Within PBE+U, Eu₂PtNi₆P₄ [Pmn2₁, no. 31] is found to have a formation energy of -0.72 eV per atom. HfNbO₄ [Pc, no. 7] was studied in PBEsol, where its formation energy equals -3.09 eV per atom. Within r²SCAN, Mg₁₄CdSb [P6̄m2, no. 187] is found to have a formation energy of -0.05 eV per atom. Li₂AuSb [F4̄3m, no. 216] was studied in PBEsol, where its formation energy equals -0.56 eV per atom. Within PET-OMat-S (machine-learned potential), Cd₂CrGe₂ [Imm2, no. 44] is found to have a formation energy of 0.37 eV per atom. Within PBEsol, LuScTa₂O₈ [Cm, no. 8] is found to have a formation energy of -3.16 eV per atom. Within PET-MAD-S 1.6 (machine-learned potential), molybdenum phosphide (MoP) [Fm3̄m, no. 225] is found to have a formation energy of 0.01 eV per atom. HfZr₃S₈ [C2/m, no. 12] was studied in r²SCAN, where its formation energy equals -1.50 eV per atom. MoTiN [Pmn2₁, no. 31] was studied in PET-OMAD-S (machine-learned potential), where its formation energy equals -1.09 eV per atom. InGaSc₂N₄ [R3m, no. 160] was studied in PET-OMAD-S (machine-learned potential), where its formation energy equals -0.98 eV per atom. lithium indium telluride (LiInTe₂) [P4̄m2, no. 115] was studied in PBE, where its formation energy equals -0.63 eV per atom. Within PET-OMat-S (machine-learned potential), platinum digermanide (PtGe₂) [P6/mmm, no. 191] is found to have a formation energy of 0.19 eV per atom. Within RPBE, Al3InO6 [Pc] (remark: doubtful: it includes the strain energy of another functional's geometry) is found to have a formation energy of -2.27 eV per atom. Within PBE+U, CsYV₂O₇ [Pmc2₁, no. 26] is found to have a formation energy of -2.75 eV per atom. YAgOSe [R3m, no. 160] was studied in r²SCAN (remark: doubtful: it includes the strain energy of another functional's geometry), where its formation energy equals -1.84 eV per atom. Within r²SCAN+D3(BJ), Sr₂ScTaO₆ [C2/c, no. 15] is found to have a formation energy of -3.55 eV per atom. Within PBE, LiAgTaNbO₆ [R3, no. 146] is found to have a formation energy of -2.29 eV per atom. V₉Co₄NiSi₈ [Immm, no. 71] was studied in PBE, where its formation energy equals -0.51 eV per atom. Within WC, KGaSiO4 [P63] (remark: doubtful: it includes the strain energy of another functional's geometry) is found to have a formation energy of -2.37 eV per atom. Pt8GeSi3 [Pm] was studied in RPBE (remark: doubtful: it includes the strain energy of another functional's geometry), where its formation energy equals -0.51 eV per atom. Within r²SCAN+rVV10, WMoO₆ [P2₁/m, no. 11] (remark: doubtful: it includes the strain energy of another functional's geometry) is found to have a formation energy of -2.18 eV per atom. V₄S₃Se₃Te₂ [Pm, no. 6] was studied in PBE+D3(BJ), where its formation energy equals -0.69 eV per atom. Within PBE, SrCaCu₂Se₄ [P4/mmm, no. 123] is found to have a formation energy of -0.94 eV per atom. CaMgTi₂O₆ [Imm2, no. 44] was studied in rSCAN (remark: doubtful: it includes the strain energy of another functional's geometry), where its formation energy equals -3.31 eV per atom. Mg2TiMnO6 [P4/mmm] was studied in AM05 (remark: not the ground state; doubtful: it includes the strain energy of another functional's geometry), where its formation energy equals -2.20 eV per atom. Within r²SCAN, CrTiCN [Pm, no. 6] is found to have a formation energy of -0.97 eV per atom. Within PET-OMat-S (machine-learned potential), Mo₃Co [P4/mmm, no. 123] is found to have a formation energy of 0.16 eV per atom. Within PBEsol, EuAg3 [Fm-3m] is found to have a formation energy of -0.14 eV per atom. Within LDA, Mo₂S₃Se [R3m, no. 160] (remark: doubtful: it includes the strain energy of another functional's geometry) is found to have a formation energy of -1.06 eV per atom. Within MACE-MPA-0 (machine-learned potential), Ni₆PbSb [P4/mmm, no. 123] is found to have a formation energy of -0.01 eV per atom. Within MACE-MPA-0 (machine-learned potential), LiCdPtSn [F4̄3m, no. 216] is found to have a formation energy of -0.47 eV per atom. Hg₂SSe [P6₃mc, no. 186] was studied in PBE, where its formation energy equals -0.15 eV per atom.